Simulation summary

Task: estimate the HISS+SOC result for Sr2PtAl (space group R3m).
Answer: calculated band gap 0.00 eV